DFT results

L12 lanthanum tristannide was studied in r2SCAN, where its ρ_calc equals 7.41 g/cm^3, its energy relative to the most stable decomposition products equals 4 meV atom⁻¹ and its electronic DOS g(EF) equals 0.70 per eV per atom.
ordered Mg₀.₇₅Zn₀.₂₅Te (space group P4̄3m) was studied in r²SCAN+rVV10, where its ρ_calc equals 4.20 g/cm^3, its energy relative to the most stable decomposition products equals 15 meV atom⁻¹ and its cohesive energy per atom equals 3.02 eV atom⁻¹.
ordered Hg₀.₄₅Cd₀.₂₅Zn₀.₃Te₀.₂S₀.₈ (space group P4̄) was studied in r²SCAN+rVV10, where its ρ_calc equals 6.32 g/cm^3 and its cohesive energy per atom equals 2.59 eV atom⁻¹.
Within r2SCAN, Bi₃Ni (space group Pnma) is found to have a ρ_calc of 10.31 g/cm^3, an energy relative to the most stable decomposition products of 26 meV atom⁻¹, a cohesive energy per atom of 2.85 eV atom⁻¹ and an electronic DOS g(EF) of 0.58 per eV per atom. Measurements on it find a density of 10.9 g/cm³ (single crystal, X-ray density, X-ray diffraction).
Within r2SCAN, ordered CsGa₀.₅Al₀.₅TiO₄ (space group P2₁) is found to have a ρ_calc of 3.75 g/cm^3, an energy relative to the most stable decomposition products of 1 meV atom⁻¹ and a cohesive energy per atom of 5.70 eV atom⁻¹.
Within r2SCAN, Ho2ScHfRe4Os4 (space group P3m1) is found to have a ρ_calc of 16.38 g/cm^3, an energy relative to the most stable decomposition products of 54 meV atom⁻¹ and an electronic DOS g(EF) of 0.72 per eV per atom.
Within r²SCAN+U, Cu₃HfO₁₁Ta₃ (space group R3̄c) is found to have a ρ_calc of 8.44 g/cm^3 and an energy relative to the most stable decomposition products of 25 meV atom⁻¹.
Mg3ZnN (space group Pm-3m) was studied in r²SCAN+rVV10, where its ρ_calc equals 3.32 g/cm^3, its energy relative to the most stable decomposition products equals 136 meV atom⁻¹, its cohesive energy per atom equals 2.78 eV atom⁻¹ and its electronic DOS g(EF) equals 0.32 per eV per atom.
Within PBEsol, TaNiP (space group Pnma) is found to have a ρ_calc of 11.89 g/cm^3 and an electronic DOS g(EF) of 0.17 per eV per atom.
CoMoSi (space group Pnma) was studied in r2SCAN, where its ρ_calc equals 8.13 g/cm^3, its energy relative to the most stable decomposition products equals 19 meV atom⁻¹, its cohesive energy per atom equals 5.41 eV atom⁻¹ and its electronic DOS g(EF) equals 0.52 per eV per atom.
Ga₆InNbNi₈ (space group Pm3̄m) was studied in r²SCAN+rVV10, where its ρ_calc equals 9.02 g/cm^3, its energy relative to the most stable decomposition products equals 87 meV atom⁻¹, its cohesive energy per atom equals 4.48 eV atom⁻¹ and its electronic DOS g(EF) equals 0.49 per eV per atom.
Within r²SCAN+U, andradite garnet Ca₃Fe₂O₁₂Si₃ is found to have a ρ_calc of 3.84 g/cm^3 and an energy relative to the most stable decomposition products of -19 meV atom⁻¹. As measured, it has a density of 3.859 g/cm³ (andradite, X-ray density, synthetic end member).
Within r2SCAN, sulvanite Cu₃NbTe₄ (space group P4̄3m) is found to have a ρ_calc of 6.22 g/cm^3, an energy relative to the most stable decomposition products of -101 meV atom⁻¹ and a cohesive energy per atom of 3.76 eV atom⁻¹.
Within r²SCAN+rVV10, Al₃AsP₂ (space group Cmc2₁) is found to have a ρ_calc of 2.85 g/cm^3, an energy relative to the most stable decomposition products of 7 meV atom⁻¹ and a cohesive energy per atom of 4.25 eV atom⁻¹.
Cs₃O₄Ta (space group Pnma) was studied in r2SCAN, where its ρ_calc equals 5.34 g/cm^3, its energy relative to the most stable decomposition products equals -112 meV atom⁻¹ and its cohesive energy per atom equals 5.10 eV atom⁻¹.
B₂Ge₂O₈Sr (space group Pnma) was studied in r2SCAN, where its ρ_calc equals 4.12 g/cm^3, its energy relative to the most stable decomposition products equals 6 meV atom⁻¹ and its cohesive energy per atom equals 5.85 eV atom⁻¹.
Ba₂Cl₇Sc (space group P2₁) was studied in r2SCAN, where its ρ_calc equals 3.26 g/cm^3, its energy relative to the most stable decomposition products equals 10 meV atom⁻¹ and its cohesive energy per atom equals 4.46 eV atom⁻¹.
AsGa₄Li₃Te₆ (space group R3) was studied in r2SCAN, where its ρ_calc equals 4.76 g/cm^3, its energy relative to the most stable decomposition products equals 26 meV atom⁻¹ and its cohesive energy per atom equals 3.00 eV atom⁻¹.
AcGd₆O₁₄Sc₇ (space group R3̄) was studied in r2SCAN, where its ρ_calc equals 5.67 g/cm^3, its energy relative to the most stable decomposition products equals 122 meV atom⁻¹ and its cohesive energy per atom equals 6.48 eV atom⁻¹.
Within r2SCAN, Au2Zr6N5 (space group R-3m) is found to have a ρ_calc of 9.28 g/cm^3, an energy relative to the most stable decomposition products of 82 meV atom⁻¹, a cohesive energy per atom of 6.56 eV atom⁻¹ and an electronic DOS g(EF) of 0.49 per eV per atom.
Within r²SCAN+U, Ba₇Cu₄Ir₄O₂₄Pb (space group P2) is found to have a ρ_calc of 8.06 g/cm^3 and an energy relative to the most stable decomposition products of 27 meV atom⁻¹.
Hf₃Ni₁₂Sc (space group Im3̄m) was studied in r2SCAN, where its ρ_calc equals 10.66 g/cm^3, its energy relative to the most stable decomposition products equals 11 meV atom⁻¹, its cohesive energy per atom equals 5.40 eV atom⁻¹ and its electronic DOS g(EF) equals 0.21 per eV per atom.
dicalcium ferrite (Ca₂Fe₂O₅) (space group P3̄m1) was studied in r²SCAN+U, where its ρ_calc equals 3.93 g/cm^3 and its energy relative to the most stable decomposition products equals 70 meV atom⁻¹. As measured, Ca2Fe2O5 (Pnma) has a density of 4.01 g/cm³.
dibarium ferrite (Ba₂Fe₂O₅) (space group P2₁) was studied in r²SCAN+U, where its ρ_calc equals 5.65 g/cm^3 and its energy relative to the most stable decomposition products equals 27 meV atom⁻¹.